formula  space group  system  theory  remark  m_e* [m_e]
C₂₈H₂₄N₂O₄S₄  P1̄  -  rVV10  doubtful: the cell isn't fully relaxed  2.16
BiInSe₂  R3m  -  rSCAN  -  0.23
BiInNa₂Cl₆  R3  -  DFT (LDA)  -  1.49
KSbSeTe  R3m  -  DFT (r2SCAN)  -  0.18
BaGeTeO₆  P6̄c2  -  DFT (PBEsol)  -  0.50
C26H10N4Se4  P-1  -  r²SCAN+rVV10  doubtful  1.45
Sc6S2Se2Te5  C2/m  -  rev-vdW-DF2  doubtful  0.54
Sn₂MgBaO₆  R3  -  hybrid DFT (HSE06)  -  0.31
Hg₃BeTe₃S  R3m  -  hybrid DFT (HSE06)  -  0.09
SnSiO4  P312  -1.5% biaxial strain in the (0001) plane  DFT (PBEsol)  -  0.54
CCl2F3I  Cmce  +2.4% uniaxial strain along [001], other dimensions held  r²SCAN+D3(BJ)-ATM  doubtful  3.17
Y₂Ge₂O₇  C2/c  -  DFT (r2SCAN)  -  0.45
Pb2SnZrO6  P4/mmm  -  DFT (r2SCAN)  -  0.30
YBrClI  P1̄  -1% uniaxial strain along [010]  HSE06+D3(BJ)  doubtful  1.14
C₆H₁₂Se₂  P1̄  at 1.5 GPa  r²SCAN+D3(BJ)  -  2.23
Nb₂MgO₆  P3̄1m  -  hybrid DFT (HSE06)  -  1.69
Mo₃SSe₅  Cm  -1.5% biaxial strain in the (001) plane  rev-vdW-DF2  doubtful  0.58
Mn₄Si₇  P4̄c2  -0.8% uniaxial strain along [001]  AM05  doubtful  4.89
Zn₂HgPbTe₄  P3m1  -  r²SCAN+D3(BJ)  -  0.47
Rb2GeBr2I2  I4/mmm  +2% biaxial strain in the (001) plane, other dimensions held  DFT (PBEsol)  -  0.19
WNb₂HfO₁₀  P4  at 10 GPa  MS-PBEl  -  1.67
TiGeO₄  Cm  -  DFT (PBEsol)  doubtful: two programs disagree under PBEsol  6.86
VYO₄  I4₁/amd  +2% biaxial strain in the (100) plane, other dimensions held  SCAN  -  1.18
ordered CuScSe₁.₇₅S₀.₂₅  Imm2  on the lattice of Cu4In4Se7S  DFT (PBEsol)  -  0.42